First-principles data

1. C at the Σ9 (114)[1-10] symmetric tilt grain boundary in fcc Rh, 0.82 solute atoms per nm²: r2SCAN (remark: this method missed its lab check) segregation energy at the most stable site, relative to the most stable site in bulk Rh (negative = bound) -0.56 eV
2. migration of fluorine in the plane of the coincidence interface between Rh(111) and the N-terminated (111) face of TiN, matched at 16:13 surface cells, rotated by 13.9°, TiN strained by -0.4% and -0.4%: r2SCAN (remark: this method missed its lab check; an idealized interface; metastable, as the host can rebuild around the defect; some host atoms leave their sites in the lowest form) segregation energy relative to the most stable site in bulk Rh (negative = favourable) -1.79 eV